According to r²SCAN, Mg2Cd2TeSe3 in Cm has a configurational energy (C2 ordering taken as zero) of 0.653 meV atom⁻¹.
According to GW (G₀W₀@PBE), C22H8S6 in P-1 (at 0.5 GPa) has a calculated direct gap E_g,dir of 1.936 eV.
According to PBEsol, Fe6PtNi in P4/mmm (P4/mmm order with 33% unlike pairs) (remark: doubtful) has a DOS near E_F (about ±0.4 eV) of 0.967 states/eV per atom.
At the DSH level, CBr2Se4 in Pna21 (uniaxial strain ε = +0.75% along [010]) shows a calculated band gap of 3.00 eV.
According to mTASK, W2MoS4Te2 in Cm (uniaxially strained by +2% along [010], zero transverse strain) has a calculated band gap of 1.00 eV.
At the TM level, MnRhBi3 in Cmmm shows a total magnetic moment per atom of 0.82 μ_B/atom.
According to LDA, NaHTe in P21/m has a formation energy from the elements of -0.41 eV/atom.
According to PET-OMAD-S (machine-learned potential), AlGa2N3 in Cmc21 (uniaxial strain ε = -4.5% along [001]) has a strain energy E_s of 22.91 meV atom⁻¹ and a uniaxial stress σ (positive in tension) of -14.13 GPa.
According to MS-B86bl, ZrFe2Sn in Fm-3m (at the lattice parameters of ZrRu2Sn) has a total magnetic moment per atom of 0.98 μ_B/atom.
According to vdW-DF-cx, Ag3BiSe4 in I-42m (remark: doubtful: it includes the strain energy of another functional's geometry) has a formation energy from the elements of 0.05 eV/atom.
At the LDA level, Na3ReH6 in Fm-3m shows a total magnetic moment per atom of 0.20 μ_B/atom.
At the rVV10 level, C8H6N2O2Se4 in P-1 (+0.8% biaxial strain in the (100) plane) (remark: doubtful) shows a conduction-band effective mass of 0.73 mₑ.